Calculations on Sr2Fe3O5 (P2/m, monoclinic) with r2SCAN yield a largest spin moment on one atom of 3.570 μB.
With PBE, we obtain for WTeMo2O12 (I4mm, tetragonal) a volume of 14.0 Å³ per atom.
Calculations on WMoRuCo (Pmmm, orthorhombic) with PET-OMat-S (machine-learned potential) yield a shear modulus (Hill average) of 102.5 GPa, a Young's modulus (Hill average) of 272.2 GPa, a Poisson's ratio (Hill average) of 0.328, a longitudinal speed of sound in a polycrystal of 5.543 km/s, a transverse speed of sound in a polycrystal of 2.803 km/s and an elastic Debye temperature of 388.1 K.
Calculations on Ga5AsSb4 (R3m, rhombohedral) (-1% equibiaxial strain in (10-10)) with PBEsol yield a volume of 27.0 Å³ per atom.
Calculations on In2AlP3 (P3m1, trigonal) with PBE yield a volume of 24.8 Å³ per atom.
Calculations on Cu3NbS2O2 (Cmm2, orthorhombic) with PBEsol yield a volume of 18.4 Å³ per atom.
With PBEsol, we obtain for NaAg2PS4 (I-42m, tetragonal) (under uniaxial strain of -2.4% in the [001] direction) a calculated band gap of 1.60 eV.
Calculations on Sn4S2TeSe (Pm, monoclinic) (+2.4% biaxial strain in (001), no Poisson relaxation) with LDA (remark: doubtful) yield a mean electron effective mass of 0.37 electron masses.